Calculated properties

Formula	Case	Theory	Mo–O(carboxyl) distance [Å]	Mo–O distance (terminal oxo) [Å]	Mo–OOH distance [Å]	d_min(Mo–OH2) [Å]	Longest Mo–OH2 bond length [Å]
[MoO2(C2H3O2)(OH)(H2O)2] (solvent: water)	distorted octahedral, singlet, ligand bound by 1 carboxyl O; ligand, in any protonation state: acetate	B3LYP-D4/C-PCM with no outer waters	2.032	1.701	1.906	2.318	2.360